Ti3Hf2C2N3 in C2 / DFT-r2SCAN / density of states within about 0.4 eV of the Fermi level: 0.339 states/eV per atom
IrCuZn6 in Pmm2, point defect Au_Cu, 1 of 4 replaced / r2SCAN+SOC / density of states within about 0.4 eV of the Fermi level: 0.284 states/eV per atom
PtPdTe3S, point defect Au_Pt in a sheet, 1 of 4 replaced / DFT (LDA) / density of states within about 0.4 eV of the Fermi level: 0.475 states/eV per atom
W4Ag in I4/m, point defect Cd_Ag, 1 of 5 replaced / DFT (LDA) / density of states within about 0.4 eV of the Fermi level: 0.774 states/eV per atom
Hf3Zr3GaSb2 in P-62m / vdW-DF2 / density of states within about 0.4 eV of the Fermi level: 0.487 states/eV per atom
Ca3Mg2Au3 in P-31m, neutral point defect Ca_Au, 48-atom supercell / DFT-r2SCAN / density of states within about 0.4 eV of the Fermi level: 0.516 states/eV per atom
trititanium aluminide in I4/mmm / DFT-r2SCAN / density of states within about 0.4 eV of the Fermi level: 1.001 states/eV per atom
CuNi5Te8 in I-4m2, Zn substituting for Ni (4-fold site), 1 in 10 / BLYP / density of states within about 0.4 eV of the Fermi level: 0.642 states/eV per atom
Ag4CuAuN2Te8 in P-4 / DFT-HSE06 / density of states within about 0.4 eV of the Fermi level: 0.237 states/eV per atom
Ta8Nb2C7S in C2/m, middle pair / optB88-vdW / density of states within about 0.4 eV of the Fermi level: 0.374 states/eV per atom
IrO2 in P42/mnm, Nb substituting for Ir, 1 in 8 / DFT-PBEsol / density of states within about 0.4 eV of the Fermi level: 0.413 states/eV per atom
MgFe2 in Fd-3m, neutral Mg vacancy, 24-atom cell / DFT-HSE06 / density of states within about 0.4 eV of the Fermi level: 0.492 states/eV per atom / spin polarisation near the Fermi level: -42.27 % / net spin moment of the cell: 44.37 μB / largest spin moment on one atom: 3.020 μB
NbPt6Sn in P4/mmm / DFT-PBEsol / density of states within about 0.4 eV of the Fermi level: 0.616 states/eV per atom
SrPdSb in P6_3/mmc / DFT (LDA) / density of states within about 0.4 eV of the Fermi level: 0.691 states/eV per atom
CaCoPdGe2 in I-4m2, neutral point defect v_Pd, 25-atom supercell / DFT-r2SCAN / density of states within about 0.4 eV of the Fermi level: 0.509 states/eV per atom / spin polarisation near the Fermi level: -3.95 % / net spin moment of the cell: 4.733 μB / largest spin moment on one atom: 1.308 μB
GaAlNAs in Pmn2_1 / rev-vdW-DF2 / density of states within about 0.4 eV of the Fermi level: 0.053 states/eV per atom